cadmium monoxide (CdO) (R3m), point defect Cu_{Cd} (site 2 of 3), 1 out of 21
functional: DFT-r2SCAN
lattice parameter a: 3.588 angstrom
unit-cell parameter c: 25.87 angstrom
⟨d⟩ from the doped site to its 4 NNs: 1.969 angstrom
change in average atomic volume: -1.658 %

MgZn3O4 (Pmc21), point defect N_{O} (site 1 of 4), 12.5% N doping
functional: DFT-PBEsol
remark: doubtful: the moment doesn't fit the electron count, so bands are partly filled on this k-mesh
net μ_spin per cell: 0.750 Bohr magnetons
largest local spin magnetic moment μ_spin: 0.384 Bohr magnetons

Pt3S4Te2 (C2/m), (010) slab, 11.3-Å-thick slab
functional: DFT-HSE06
computed energy band gap: 0.0 eV

Y6RuRh5 (Cmmm), point defect Y_{Rh}⁰ (site 1 of 3), 36-atom host supercell
functional: r²SCAN+SOC
density of states within about 0.4 eV of the Fermi energy: 0.430 states/eV per atom